First-principles data

PBEsol predicts that TlInSeBr₆ (space group I4̄, #82) has a bulk modulus of 19 GPa.
HSE06 predicts that SnSi₂ (space group I4̄m2, #119) has a theoretical band gap of 0.81 eV.
HSE06 predicts that LuNbAl₄ (space group F4̄3m, #216) has a longitudinal speed of sound in a polycrystal of 6.314 km/s, a transverse speed of sound in a polycrystal of 3.918 km/s and an elastic Debye temperature of 496.9 K.
r2SCAN gives Ba₂LaRuO₆ (space group R3̄, #148) (uniaxial ε_[0001] = +2%, ε⊥ = 0) (remark: not the ground state; without LO-TO splitting) a top optical phonon of 725 cm-1.
r2SCAN predicts that Te₃SeO₈ (space group C2, #5) has a mean electronic relative permittivity of 4.922 and a long-wavelength refractive index (mean over directions) of 2.219.
PBEsol predicts that YIr₂Sn (space group I4/mmm, #139) has an elastic constant C13 of 132.8 GPa, an elastic constant C33 of 277.6 GPa, an elastic constant C44 of 80.08 GPa, a Poisson's ratio (Hill average) of 0.311, a longitudinal speed of sound in a polycrystal of 4.497 km/s and a transverse speed of sound in a polycrystal of 2.354 km/s.
TPSS predicts that ZnCo2Ga (space group Fm-3m) has an energy of formation of -0.22 eV/atom.
HLE17 predicts that AuBGeO₄ (space group I4̄, #82) (remark: doubtful) has a hole mass (harmonic mean over directions) of 3.485 m_e.
MACE-MPA-0 (machine-learned potential) gives LaPd2Ga (space group R-3m) (on the lattice of LaNi2Ga) a lowest optical phonon at the zone centre (negative if imaginary) of 96.52 cm⁻¹.
PBEsol predicts that Rb₂ZnSe₂ (space group Ibam, #72) has a volume of 31.4 Å³/atom.
HSE06 gives BePbSn2Te4 (space group P2/m) (remark: doubtful: it includes the strain energy of another functional's geometry) an energy of formation of -0.13 eV/atom.
PBEsol gives TiIn (space group P4/mmm) a density of states within about 0.2 eV of the Fermi level of 0.811 states/eV per atom, a mean Fermi velocity of 3.643 10⁵ m/s, a shear modulus (Hill average) of 63.15 GPa, a Young's modulus (Hill average) of 158.9 GPa, an elastic constant C11 of 193.0 GPa and an elastic constant C12 of 56.56 GPa.